## monoclinic Al3VNb2 (space group C2/m, #12)
DFT (PBEsol) results
bulk modulus: 154 GPa